Computed values

According to RPA@r²SCAN, tetragonal V$_{2}$MnMo (P4/mmm) has a mixing energy relative to VMo and VMn in the Pm$\bar{3}$m structure of 32.53 meV per atom.